First-principles data

| compound | system | theory | remark | shift in adsorption energy vs. the clean surface (positive if weaker) [eV] |
|---|---|---|---|---|
| Mo(N(CH3)2)4 adsorbed on Mo(110) precovered with 11.4 O per nm² | 1.75 nm² cell | RPBE//rev-vdW-DF2 | the same calculation in rev-vdW-DF2 missed its lab check on clean surfaces; includes a transfer of charge that depends on the cell, and is probably overstated; an adsorbed state may be short-lived; it may split as it lands; the layer has a lower arrangement that the search missed; it binds differently on the clean surface | -0.31 |